formula	space group	case	method	remark	result
α-cristobalite SiO2(101) with 4.9 single silanols per nm²	-	reaction O-H* + InMe2(dmp) → O-InMe(dmp)* + CH4 (first ligand exchange; dmp = 3-dimethylaminopropyl), 1.63 nm² cell	rev-vdW-DF2//r2SCAN+rVV10	not checked against measurements; includes a rearrangement after desorption	desorption energy of the gaseous product -0.27 eV
amorphous In-Zn oxide (In:Zn = 1:2)	-	In atom (bonded to 6 O; 2.79 Å from the defect) at interstitial H (charge +1; as a hydroxyl; nearest metals Zn at 2.2 Å, Zn at 2.5 Å, In at 2.6 Å, In at 2.6 Å and In at 2.8 Å)	HSE06 on r2SCAN geometries	such values missed their lab check, which had only other elements; a learned potential made the glass; the sign means little, as η is near 1	quadrupole coupling C_Q of ¹¹⁵In 171 MHz
Co atom inserted into amorphous Al$_{2}$SiO$_{5}$	-	charge +3, Fermi level at the gap centre, ⟨lowest-energy site⟩ averaged over the simulation cells	DD-PBE0 on r2SCAN geometries	not checked against measurements; a learned potential made the glass; charge or spin leaves the guest in some cells; an electronic state is unsure; this method may prefer other sites	solution energy (against a free Co atom) -0.85 eV
thermal ALD of Pt on Pt(111) from Pt(CH3)3Cp, then O3	-	doses: 10 Pa for 2 s then 100 Pa for 10 s, with 5 s purges	a mean-field microkinetic model on rev-vdW-DF2 (worse than guessing on published processes)	this model missed its lab check; the precursor already loosens a ligand as it lands; the model has no sink for the precursor's carbon, so any that stays limits growth; saturation is unsure, as dense layers rebuild the surface; self-limited growth	net Pt growth per cycle (100 °C) 1.1 atoms/nm²; net Pt growth per cycle (200 °C) 1.9 atoms/nm²; net Pt growth per cycle (300 °C) 2.5 atoms/nm²; net Pt growth per cycle (400 °C) 2.2 atoms/nm²
HfZrO4	Pc	N on O's site, on the O site with 2 Hf + 1 Zr neighbours at a mean 2.11 Å, net spin 1 μB at charge +2 and 0 μB at charge +1, in a metastable form at charge +2	HSE06	the host also self-traps holes; such energies were too low in their lab check	vertical emission energy if radiative (hole capture at charge +1) 0.27 eV; vertical photoionization energy (hole release from charge +2) 3.02 eV
(111) face of bare nickel	-	ordered monolayer of the thiol C6HF5S (R-SH → RS* + ½ H2, R = pentafluorophenyl), molecules packed at 2.75 per nm², 1 to a cell	rev-vdW-DF2	not checked against measurements; a lower structure may have been missed	reaction energy per molecule (from the uncoated surface and the gas, negative if favourable) -1.92 eV; reaction energy per area (from the uncoated surface and the gas, negative if favourable) -5.3 eV/nm²
bilayer of GaSe-type GaInS2 (S-Ga-In-S from the bottom) on SnSe2 in AbC CaaC stacking	-	registry given bottom first, anions in caps, strained to a shared lattice constant a	rev-vdW-DF2	not checked against measurements; sensitive to the choice of valence shells	energy relative to AbC AbbA stacking 80.18 meV per unit cell; interlayer spacing between the facing atomic planes 3.744 Å
RhSi	Pnma, #62	unsupported 1.28-nm-thick nanosheet with (001) faces, made, 16 atomic planes, Si termination top and bottom, bulk-truncated d$_{12}$(Si–Rh) = 0.93 Å, 300 K, I ∥ [100]	RPBE on rescaled r2SCAN geometries	not checked against measurements	ballistic conductance per width 3.06 G₀/nm; ballistic conductance per cross-sectional area 0.184 ×10¹⁵ S/m²; ratio to the bulk's ballistic conductance per area 1.59; ratio to the bulk's conductivity (at the same constant relaxation time) 1.82
the reaction H2O* → OH* + H* on Ru/Si-terminated CsCl-type RuSi(110) precovered with 13.4 O per nm²	-	0.97 nm² cell	r2SCAN+rVV10//rev-vdW-DF2	the same calculation in rev-vdW-DF2 missed its lab check on clean surfaces' barriers; the surface itself rearranges; the layer has a lower arrangement that the search missed; the layer rearranges into a higher form than its reference, and a lower one may exist; may include a further rebuilding of the surface	activation barrier from the adsorbed reactant 1.08 eV
a-InGaO (In:Ga = 1:1)	-	O atom (bonded to 1 In and 2 Ga; 2.24 Å from the defect) at an O vacancy (charge +2; the missing O was bonded to 3 In and 1 Ga; nearest metals In at 2.4 Å, In at 2.5 Å, Ga at 2.7 Å, In at 2.7 Å and Ga at 3.2 Å)	r2SCAN	such values missed their lab check; a learned potential made the glass; the structure isn't a minimum in HSE06	quadrupole coupling C_Q of ¹⁷O 4.76 MHz; field-gradient asymmetry η 0.67
AlH(CH$_{3}$)$_{2}$* → Al(CH$_{3}$)$_{2}$* + H* on Al-terminated θ-CuAl$_{2}$(001) with 6.8 I/nm² preadsorbed	-	A = 1.46 nm²	optB88-vdW//rev-vdW-DF2	this method puts whole depositions too far uphill; the surface itself rearranges; an adsorbed state may be short-lived	reaction energy (each species adsorbed separately) -0.31 eV
interstitial oxygen just below the Si/Ti-terminated (210) surface of TiSi	-	axes b < c < a, the most weakly bound atom of an adsorbed layer of 10.3 O atoms/nm² (10 per cell), with the others left on the surface, most stable site 2.15 to 4.3 Å deep	RPBE on rescaled rev-vdW-DF2 geometries	the same calculation in rev-vdW-DF2 missed its lab check on pure metals	energy relative to O on the surface 2.02 eV
Ca/Nb co-substituted GaN in the layered hexagonal phase, kept flat, with cation-site fractions of 8.33% and 4.17%, respectively	-	fully relaxed, single Ga$_{42}$Ca$_{4}$Nb$_{2}$N$_{48}$ SQS	r2SCAN	not checked against measurements	energy relative to the wurtzite phase 381.2 meV per formula unit
gas-phase reaction HfCp2Cl2 + Si(NH2)4 → Hf(NH2)CpCl2 + Si(NH2)3(cyclo[CHCHCHCHCH])	-	second reactant: a molecular model of an amino group; surface modeled: silicon nitride	ωB97X-D3(BJ)	-	Hf-C distance (reacting bond in the first reactant) 2.48 Å; Hf-C Mayer bond order (reacting bond in the first reactant) 1.80; Hirshfeld charge on the Hf in the first reactant 0.51 e; Si-N distance (reacting bond in the second reactant) 1.72 Å; Si-N Mayer bond order (reacting bond in the second reactant) 1.18; Hirshfeld charge on the Si in the second reactant 0.46 e
Ni2Si	Pnma	Os on Si's site, rich limits set by the pure elements or spontaneous vacancies, ignoring other compounds	PBEsol on r2SCAN geometries	not checked against measurements	solution energy (Ni-rich, Os from bulk Os) 1.84 eV; solution energy (Si-rich, Os from bulk Os) 3.72 eV
Ti$_{2}$AlC	P6$_{3}$/mmc, #194	Rh$_{C}$	PBEsol on r2SCAN geometries	not checked against measurements	solution energy (against bulk Rh and diamond) 4.82 eV